{"formula": "ordered In₀.₅Al₀.₅Se₀.₂₅S₀.₇₅", "sg": "Cm", "xc": "DFT (LDA)", "density of states within about 0.4 eV of the Fermi energy [states/eV per atom]": 0.086}
{"formula": "eulytine-type Bi₄Ge₃O₁₂", "case": "Si incorporated on the Bi sublattice (SiBi), 1 in every 8 substituted", "xc": "DFT (r2SCAN)", "substitutional energy [eV]": -0.76}
{"formula": "Ba₂LaNbO₆", "sg": "C2/m", "case": "Ni incorporated on the Nb sublattice (NiNb), 1 in every 4 substituted", "xc": "DFT (r2SCAN)", "substitutional energy [eV]": 9.68}
{"formula": "ScHf2Zn9", "case": "(100) film, about 8 Å thick (on the ordered crystal's own axes), with Ga for the outermost Zn", "xc": "DFT (PBEsol)", "WF [eV]": 4.17}